Computed values

At the r2SCAN+rVV10 level, an F atom (in F2HN, which has no bond to the surface; bonded to N; one of 2 alike) of reacted NF3 (split into F2HN (with H from the slab, with no bond to the surface) and F (on Si)) on Si(110) surface with each outermost Si atom capped by one H atom (0.80 nm⁻² coverage) (remark: other products may be lower) shows a bond length F-N of 1.41 Å and a height above the adsorbate-free surface's top heavy atom of 3.2 Å.